First-principles data

| crystal | system | theory | remark | result |
|---|---|---|---|---|
| monoclinic zirconium dioxide | Ga–Ge defect pair (Ga_{Zr}–Ge_{Zr}), charge -3, atom: O with 1 Ga at 1.93 Å and 2 Zr at 2.13 to 2.16 Å, 1.9 Å from the defect | r2SCAN ΔSCF | such values missed their lab check | O 1s XPS chemical shift vs. the equivalent site in the defect-free crystal -1.09 eV; O 1s core-level shift with respect to the site-averaged pristine bulk value -0.87 eV; initial-state O 1s binding-energy shift with respect to the corresponding site in the pristine crystal -0.93 eV; ΔE_B(O 1s) due to final-state effects (vs. the same site in the pristine host) -0.16 eV |
| reaction Ni(CH2CHCH2)2* → Ni(CH2CHCH2)* + CH2CHCH2* on Al/Ni-terminated NiAl(110) precovered with 6.4 CH3 per nm² | 0.94 nm² cell | RPBE//rev-vdW-DF2 | the barrier may be far too high, as the path may not begin at the reactant's lowest pose; the layer rearranges into a higher form than its reference, and a lower one may exist; it binds differently on the clean surface | TS energy shift, covered minus clean surface, gas-referenced 2.24 eV |
| N2H4* → NH2NH* + H* on Cp-precovered Mo(321) (2.4 Cp/nm²) | 1.67 nm² cell | RPBE//rev-vdW-DF2 | the layer has a lower arrangement that the search missed; any barrier to entering the layer is left out | transition-state energy referenced to the vapor-phase reactant -0.03 eV |
| amorphous InGaZnO4 of low density (5.24 g/cm³) | Zn atom (neighbours O at 1.84, 1.90, 2.04 and 2.16 Å; nearest metal In at 3.00 Å; 3.02 Å from the defect) at interstitial H (charge +1; as a hydroxyl; nearest metals Zn at 2.5 Å, In at 2.7 Å, Zn at 3.0 Å, Zn at 3.1 Å and Ga at 3.4 Å) | r²SCAN | such values missed their lab check; a learned potential made the glass; includes a lasting rearrangement of the glass | ⁶⁷Zn quadrupolar coupling constant C_Q 34.8 MHz; quadrupole asymmetry parameter η 0.59 |
| a-MgSiO3 | reaction Si-O + HBr → Si-Br + H-O of one molecule with one Si-O bond, at one 1.62 Å bond picked as typical, with the attacked Si bonded to 4 O, and the leaving O to 1 Si and 2 Mg at angles of 100° and 141° to the bond | PBE0-D3(BJ) on r2SCAN+rVV10 geometries | the same calculation in r2SCAN+rVV10 missed its lab check on reaction energies; a learned potential made the glass; other bonds change too; the search is unsure in glasses with a metal; the molecule falls apart with no barrier; the attacked bond doesn't fully break; includes a lasting rearrangement of the glass | ΔE_r with respect to the isolated gas molecule and the empty glass host (exothermic if < 0) 1.22 eV |
| gaseous SiCl(NMe2)2 | name: chlorobis(dimethylamido)silicon | G0W0@ωB97X-D3(BJ)//ωB97X-D3(BJ) | not checked against measurements | binding energy of the occupied level numbered 1 from the HOMO, degenerate sets counted once 7.6 eV; binding energy of the occupied level numbered 2 from the HOMO, degenerate sets counted once 8.9 eV; binding energy of the occupied level numbered 3 from the HOMO, degenerate sets counted once 9.2 eV; binding energy of the occupied level numbered 4 from the HOMO, degenerate sets counted once 9.8 eV; binding energy of the occupied level numbered 5 from the HOMO, degenerate sets counted once 11.5 eV; binding energy of the occupied level numbered 6 from the HOMO, degenerate sets counted once 11.7 eV |
| gaseous YPhCl | name: chloro(phenyl)yttrium | ωB97M-V//ωB97X-D3(BJ) | not checked against measurements | ionization energy (adiabatic) 5.78 eV |
| hafnon (hafnium orthosilicate) | vanadium substitutional on Hf, net spin 2 μB at charge -1 and 3 μB at charge -2 | DD-r2SCAN | - | ε(−2/−1) − E_v 5.68 eV; E_c − ε(−2/−1) 2.90 eV |
| GaAs (space group F-43m) doped with 3.4×10²⁰ cm⁻³ Zr occupying 1.56% of the Ga sublattice | periodic array of neutral dopants, at the undoped r2SCAN lattice, no spin-orbit coupling | LAK on r2SCAN geometries | not checked against measurements | centroid of the minority-spin Zr d resonance in the conduction band, measured from the valence band maximum 2.07 eV; E − E_V at the bottom of the minority-spin Zr d conduction-band level 1.91 eV; top of the minority-spin-channel Zr d band inside the conduction band, referenced to the VBM 2.21 eV; fractional occupation of the conduction-band Zr d level in the minority spin channel 0.0 %; Zr projection of the minority-spin Zr d-like band in the CB 48 % |
| amorphous InGaO_x (In/Ga = 2/1) | O atom (bonded to 2 In and 1 Ga; 2.91 Å from the defect) at an O vacancy holding two H (charge 0; as two H on metals; the missing O was bonded to 2 In and 2 Ga; nearest metals Ga at 2.0 Å, Ga at 2.0 Å, In at 2.6 Å, In at 2.6 Å and Ga at 3.5 Å) | r²SCAN | not checked against measurements; a learned potential made the glass; with the core hole its sign may differ | initial-state O 1s core-level binding energy shift relative to the O average in the defect-free film -0.23 eV; initial-state O 1s core-level shift (CLS) from the same atom's binding energy in the pristine structure 0.03 eV |
| reaction Co(EtCp)2(g) + 5 HCHO(g) → Co(s) + 2 cyclo[C(CHCH3)CHCHCHCH](g) + 5 CO(g) + 6 H2(g) | - | optB88-vdW//rev-vdW-DF2 | this method missed its lab check, putting depositions too far uphill | reaction energy from total electronic energies 3.78 eV; thermodynamic driving force as ΔG of reaction at 200 °C, each gas at 1 bar -1.82 eV; thermodynamic driving force as ΔG of reaction at 300 °C, each gas at 1 bar -2.75 eV; thermodynamic driving force as ΔG of reaction at 400 °C, each gas at 1 bar -3.69 eV |
| polar Pca2₁ phase of ZrO2 with 12.5 cat.% Sc and 6.25 cat.% W | stress-free, one quasi-random Zr26Sc4W2O64 cell, single domain, axis 1 the long one and 3 along the polarization as counted from fluorite | GGA-PBEsol | not checked against measurements | piezoelectric strain coefficient d33 -2.7 pm/V; piezoelectric strain coefficient d31 -5.2 pm/V; piezoelectric strain coefficient d32 -3.2 pm/V; piezoelectric strain coefficient d15 -5.5 pm/V; piezoelectric strain coefficient d24 8.9 pm/V; effective thin-film piezoelectric constant d33,f, clamped in plane, along c -5.12 pm/V |
| amorphous oxide with a metal composition of In:Ga:Zn = 1:3:6 | O atom (bonded to 2 Ga and 2 Zn at 1.85 to 2.25 Å), defect-free, quenched sample 8 | HSE06 on r2SCAN geometries | such values missed their lab check; a learned potential made the glass | ¹⁷O quadrupole coupling C_Q (eQV_zz/h) -2.55 MHz |
| Y-doped tetragonal (P42/nmc) HfO2 with Y on 12.5% of cation sites and compensating vacancies on 3.12% of O sites | clamped to the polar phase's (001) plane at +2% biaxial strain, in its own lowest orientation, one quasi-random Hf28Y4O62 cell | r2SCAN+rVV10 | the tetragonal cell is distorted, and is tetragonal only on average | volumetric mass density 9.420 g/cm³; effective polar phonon wavenumber 278 cm-1 |
| zinc-blende boron nitride | O–vacancy defect pair (O_{N}–V_{B}), charge -1, spin 1/2, about Cs symmetry, nucleus: N with 4 B at 1.56 to 1.59 Å, 2.44 Å from the atom with the most spin, mean of 2 alike | PBEsol on HSE06 geometries | - | isotropic ¹⁴N hfcc 5.60 MHz; nitrogen-14 anisotropic hyperfine parameter (A∥ − a)/2 2.08 MHz; e²Qq/h (¹⁴N) 0.06 MHz; net spin within the atom's Voronoi cell 0.033 electrons |
| cubic indium(III) oxide | Ga–Mo defect pair (Ga_{In}–Mo_{In}), charge +1, spin 1, on the In site with 6 O at a mean 2.18 Å and the In site with 6 O at a mean 2.19 Å, about C1 symmetry, nucleus: Mo with 6 O at 2.00 to 2.17 Å, part of the defect and with the most spin | DD-PBE0 on HSE06 geometries | not checked against measurements | C_Q(⁹⁵Mo) 7.51 MHz |